{"compound": "monoclinic HfO2", "system": "Ir-on-Hf substitution (IrHf), net spin 1 μB at charge -2 and 0 μB at charge -3", "method": "HSE06", "remark": "one charge is never the lowest (negative U); the host also self-traps holes; such energies were too low in their lab check", "vertical emission energy for radiative capture of a hole by the defect in charge state -3 [eV]": 3.19, "vertical optical transition energy for hole ionization at q = -2 [eV]": 5.13}
{"compound": "(22-47)[1-100] STGB in hcp Ru", "method": "RPBE", "remark": "not checked against measurements", "ideal work of separation [J/m^2]": 4.10}
{"compound": "molybdenum osmium boride Mo2OsB2", "space_group": "Pnnm, orthorhombic", "system": "r2SCAN structure, axes c < a < b", "method": "LAK + Boltzmann transport with a constant mean free path", "remark": "not checked against measurements", "relative resistivity change in a transverse magnetic field (orbital effect, averaged over three axes, B times mean free path of 100 T nm) [%]": 3.9, "relative resistivity change in a transverse magnetic field (orbital effect, averaged over three axes, B times mean free path of 1000 T nm) [%]": 71, "orbital magnetoresistance with field parallel to current (average of three axes, B times mean free path = 100 T nm) [%]": 2.3, "orbital magnetoresistance with field parallel to current (average of three axes, B times mean free path = 1000 T nm) [%]": 30}
{"compound": "vacancy of N in free-standing monolayer h-BN", "method": "r²SCAN+rVV10 + spin-orbit coupling", "remark": "such values missed their lab check", "transition level ε(+/0) measured from the VBM [eV]": 2.03, "(+1/0) charge transition level relative to the vacuum level [eV]": -4.01, "transition level ε(0/-) measured from the VBM [eV]": 4.23, "(0/-1) charge transition level relative to the vacuum level [eV]": -1.81}